We ran DFT (r2SCAN) on ScIn2SiS2 (space group C2/c) (at 4 GPa) and found that its longest distance from In to its first shell of neighbours is 3.051 Å and its change in volume is -6.051 %.
We ran DFT (r2SCAN) on LaIn2BiSe4 (space group #10) (-1.2% isotropic strain within the (010) plane) and found that its longest distance from In to its first shell of neighbours is 3.253 Å and its strain normal to the (010) plane is 0.840 %.
When diindium selenide (space group #42) is calculated with DFT (PBEsol), the longest distance from In to its first shell of neighbours is 3.132 Å.
We ran hybrid DFT (HSE06) on In4Ga2AlAs7 (space group #5) (+0.8% isotropic strain within the (001) plane) and found that its longest distance from In to its first shell of neighbours is 2.649 Å and its strain normal to the (001) plane is -0.616 %.